Simulation summary

Q: What does r2SCAN give for Sc₄InN₅ (space group I4/m)?
A: The net magnetic moment μ is 0.0 μB per atom.

Task: estimate the r2SCAN result for BaTi₂Se₅ (space group P2₁/m).
Answer: net magnetic moment μ 0.0 μB per atom

Q: What does r2SCAN+rVV10 give for TiGeNbTe₄ (space group Pm)?
A: The net magnetic moment μ is 0.0 μB per atom.

Q: What does r2SCAN give for BaCoTe3 (space group P63/mmc)?
A: The net magnetic moment μ is 0.0 μB per atom.

Q: What does PBEsol give for SrMg₂Fe₂Cu₂P₄ (space group I4mm)?
A: The net magnetic moment μ is 0.0 μB per atom.

Task: estimate the r2SCAN+rVV10 result for hexagonal BN.
Answer: net magnetic moment μ 0.0 μB per atom

Task: estimate the r2SCAN+rVV10 result for Cu₄AuPO₄ (space group I4/m).
Answer: net magnetic moment μ 0.0 μB per atom

Task: estimate the r2SCAN result for Ni₂NbSi (space group Cmcm).
Answer: net magnetic moment μ 0.0 μB per atom